DFT results

r2SCAN+rVV10 run on hydroxylated α-cristobalite SiO2(101) (4.9 OH/nm², single silanols), etch step (*O)3Ti(OH) + HF(g) → (*O)3TiF + H2O(g) (HF replacing OH; Ti in place of the reacting Si atom), 1.63 nm² cell finished: ZPE contribution to the overall reaction energy (reactants and products both separated) = 0.02 eV
r2SCAN+rVV10 run on a free-standing (211) film of 5 cation layers cut from antipolar orthorhombic (Pbca) ZrO2, indexed on a 10.1 × 5.3 × 5.1 Å cell, at +3% biaxial strain, bare (remark: not checked against measurements) finished: interlayer spacing between cation layers 1 and 2 (numbered from the surface, averaged over both faces) = 2.878 Å, interlayer spacing between cation layers 2 and 3 (numbered from the surface, averaged over both faces) = 2.833 Å
rev-vdW-DF2 run on atomic Ti adsorbed on Si-terminated C49-TiSi2(021) (axes a < c < b) (remark: this method missed its lab check) finished: E_form relative to bulk Ti = -0.47 eV
r2SCAN+rVV10 run on freestanding (111)-oriented monoclinic HfO2 (P21/c) thin film with a thickness of 5 cation layers, with 4 × (O replaced by NH) on each face per 49 Å² cell (remark: not checked against measurements) finished: CN_eff (cation layer 1 from the surface, two-face average) = 5.6, CN_eff (cation layer 2 from the surface, two-face average) = 6.8, CN_eff (cation layer 3 from the surface, two-face average) = 6.7
DFT-HSE06 run on c-silicon, point defect Mg_Si, in its lowest form at each charge finished: principal value of the isotropic elastic dipole tensor, P, for q = -2 and EF = E_VBM (positive = expansive) = 6.6 eV
PBE0-D3(BJ)//ωB97X-D3(BJ) run on gaseous WH3⁻, quintet, anion of: tungsten trihydride finished: ΔE_elec(triplet − quintet) = 0.62 eV
B2GP-PLYP-D3(BJ)//ωB97X-D3(BJ) run on removal of one hydrogen atom from an isolated ZrH2Cl molecule to leave ZrHCl (remark: not checked against measurements; a structure keeps a stray imaginary mode) finished: dissociation energy at 0 K = 3.07 eV
r2SCAN+rVV10//rev-vdW-DF2 run on CHCHCHC* decomposition to CHCHC* and CH* over the Si-terminated (210) facet of TiSi (lattice parameters ordered b < c < a) (remark: the same calculation in rev-vdW-DF2 missed its lab check) finished: energy barrier for the surface reaction from the adsorbed initial state = 1.78 eV
DFT-r2SCAN run on InGaZnO4 with an amorphous structure, In atom (with a share of the trapped electrons; neighbours O at 2.11, 2.17 and 2.25 Å; nearest metal Zn at 2.56 Å; 3.93 Å from the defect) at interstitial H (charge -1; as a hydroxyl; nearest metals Ga at 2.3 Å, In at 2.4 Å, Ga at 2.4 Å, Ga at 2.6 Å and In at 3.0 Å) (remark: not checked against measurements; a learned potential made the glass; metals trap two of the electrons, and in HSE06 such forms are almost never as stable as charge +1; includes a lasting rearrangement of the glass; without the cell's charged background, about 0.2 eV higher per unit of positive charge; with the core hole its sign may differ) finished: In 1s binding energy shift in the initial-state approximation, relative to the In mean in the pristine film = 0.12 eV, initial-state contribution to the In 1s binding energy shift, referenced to the same atom with no defect present = 0.09 eV
DFT-r2SCAN run on amorphous multicomponent oxide with In, Ga and Zn cations in a mole ratio of 4:1:1, O atom (neighbours Ga at 1.96 Å (which has 4 O), In at 2.11 Å (5 O), In at 2.16 Å (5 O), In at 2.65 Å (6 O); 1.96 Å from the defect) at an O vacancy (charge +2; the missing O was bonded to 3 In and 1 Ga; nearest metals In at 2.2 Å, In at 2.3 Å, In at 2.4 Å, Ga at 2.4 Å and In at 3.1 Å) (remark: not checked against measurements; a learned potential made the glass; without the cell's charged background, about 0.2 eV higher per unit of positive charge; with the core hole its sign may differ) finished: O 1s binding energy shift in the initial-state approximation, relative to the O mean in the pristine film = 0.89 eV, initial-state contribution to the O 1s binding energy shift, referenced to the same atom with no defect present = 1.13 eV
RPBE//rev-vdW-DF2 run on dissociation of adsorbed Al(CH3CH(CH2)CH3)(acac) into adsorbed Al(CH3CH(CH2)CH3) and adsorbed acac on the Al/Sc-terminated Al3Sc(111) surface, acac: acetylacetonate (remark: DFT didn't follow the whole path) finished: energy barrier for the surface reaction from the adsorbed initial state = 0.50 eV
r2SCAN on r2SCAN+rVV10 geometries run on Ru(0001), with a quarter layer of O in hcp hollows (2×2), C atom (bonded to 3 H and Si; C-Si 1.87 Å; one of 3 alike) of intact adsorbed SiMe4, coverage 0.99 per nm² finished: ground-state QTAIM charge of C = -0.70 e, max–min spread in initial-state C 1s chemical shifts among like atoms = 0.11 eV
rev-vdW-DF2 run on reaction Al(Cp)* → Al* + (Cp)* on Al-terminated Al3Ta(110) finished: Al–C distance in the transition state, breaking bond = 2.34 Å, TS imaginary mode frequency with a frozen slab (absolute value) = 40 1/cm, net Bader charge of the adsorbate at the transition state = -0.54 e, ΔE_ZPE‡ for the forward reaction = -0.03 eV
r2SCAN+rVV10 run on β-Ga2O3(-201) slab in vacuum (6 cation layers, bulk space group C2/m), indexed on a 12.2 × 3.0 × 5.8 Å cell, 2×1 cell, with 2 NH3 taken up on each face per 45 Å² cell (remark: not checked against measurements) finished: ⟨d_bond⟩ in cation layer 1 from the surface (both faces averaged) = 1.929 Å, ⟨d_bond⟩ in cation layer 2 from the surface (both faces averaged) = 1.930 Å, ⟨d_bond⟩ in cation layer 3 from the surface (both faces averaged) = 1.929 Å
r2SCAN + Boltzmann transport (3- and 4-phonon and isotope scattering) run on zincite (zinc oxide), averaged over directions (remark: not checked against measurements) finished: lattice thermal conductivity at room temperature with a boundary scattering length of 20 nm = 11.0 W/m-K, lattice thermal conductivity at room temperature with a boundary scattering length of 100 nm = 22.2 W/m-K, lattice thermal conductivity at room temperature with a boundary scattering length of 1000 nm = 36.7 W/m-K
transition-state theory on r2SCAN+rVV10 run on bare TiN(100) surface, reaction Ru(tmm)(CO)3 → Ru(tmm)(CO)2* + CO* (Ru(tmm)(CO)3 = tricarbonyl(trimethylenemethane)ruthenium) at a full inhibitor layer of butylphosphonic acid (bound by BuPO3H2 → PC4H10O3* + ½ H2; 5.6 per nm²), 1.78 nm² cell, gas at 10 Pa (remark: not checked against measurements; a surface atom is drawn up, over an unknown barrier; from a constrained structure, not a true saddle; its electronic state is in doubt; with estimated vibrations) finished: lg(A/s⁻¹) for the forward reaction of the adsorbed reactant, T = 250 °C = 11.3, log k (base 10, k in s⁻¹) for the surface reaction from the adsorbed state at 250 °C = -89.0
a collision-limit estimate on PBE0-D3(BJ) run on gas-phase reaction TaF(OH)4 → Ta(OH)4 + F (remark: not checked against measurements) finished: upper limit of log10 k∞ (k∞ in s⁻¹) at 200 °C = -46.3, upper limit of log10 k∞ (k∞ in s⁻¹) at 300 °C = -35.0, upper limit of log10 k∞ (k∞ in s⁻¹) at 400 °C = -27.1
binary-encounter-Bethe (BEB) theory on Hartree-Fock orbitals with an ωB97M-V threshold run on gaseous SiF2(OtBu), name: (tert-butoxo)difluorosilicon (remark: not checked against measurements) finished: Maxwellian electron-impact ionization rate coefficient at Te = 2 eV = 1.9e-16 m³/s, Maxwellian electron-impact ionization rate coefficient at Te = 3 eV = 1.7e-15 m³/s, Maxwellian electron-impact ionization rate coefficient at Te = 5 eV = 1.3e-14 m³/s, Maxwellian electron-impact ionization rate coefficient at Te = 10 eV = 8.2e-14 m³/s
RPBE on rescaled rev-vdW-DF2 geometries run on F in place of one Ta atom 4.2 Å below the Si-terminated TaSi2(10-12) surface, F relaxes off the site (remark: the same calculation in rev-vdW-DF2 missed its lab check on pure metals) finished: F-for-Ta substitutional energy with μ(F) = E(HF, gas) − ½E(H2, gas) and μ(Ta) = E(solid Ta) per atom = 4.60 eV
DFT-r2SCAN run on Mo3Al [Pm-3n], free-standing 0.42 nm diameter [111] nanowire, 8 atoms per repeat, as Al2Mo6, 300 K, current along the wire (remark: not checked against measurements; partly reconstructed from the ideal cut; magnetic here, unlike the bulk, perhaps spuriously; functionals differ widely on its moments; its moments gain little, and may vanish with more k-points; gapped, so only thermal carriers conduct and the value is very unsure) finished: ballistic conductance = 0.304 G₀, Sharvin conductance per unit area = 0.166 ×10¹⁵ S/m², (G_bal/A)/(G_bal/A)_bulk = 0.325, fraction of bulk conductivity at the same constant scattering time = 0.196, ballistic conductance fraction max(G↑, G↓)/(G↑ + G↓) = 100 %
ωB97M-V//ωB97X-D3(BJ) run on gas-phase dissociation MoO2Cl2(NHMe2)⁻ → MoOCl2(NHMe2)⁻ + O (remark: not checked against measurements; far from the other functionals) finished: dissociation energy D_0 = 6.42 eV
r2SCAN+rVV10 run on 8-formula-unit anatase TiO2 cell containing 2 La_Ti and 1 oxygen vacancy (V_O), lowest arrangement found, stress-free, space group P1 (remark: not checked against measurements; the anatase cell is probably only metastable; the anatase cell is partly reconstructed) finished: length of the shortest cell axis = 3.739 Å, median cell edge length = 3.977 Å, max(a, b, c) = 10.894 Å, volume per formula unit = 39.78 Å³, largest displacement magnitude u_max from ideal positions = 1.53 Å
DFT-PBEsol run on molybdenum [Im-3m], P_Mo at the 71° mixed 1/2⟨111⟩ dislocation, Burgers vector 1/2⟨111⟩, line along ⟨111⟩, glide plane (110), one defect per 8.1 Å of line finished: shortest interatomic distance to P in the bulk crystal = 2.69 Å, Lowdin charge of P, bulk = -0.19 e
HISS run on regular C-C bond near the interface of SiO2 with the (0001) and (000-1) faces of 4H-SiC (model 4), 1.1 Å into the 4H-SiC from interface 1, the Si face, (0001), of 4H-SiC against SiO2, at a site bonded to 1 C + 3 Si (remark: one site in one model; one charge is only metastable; the defect moves or rebonds away from this site; the same calculation in HSE06 missed its lab check) finished: (+1/0) charge transition level above the VBM of 4H-SiC = -0.63 eV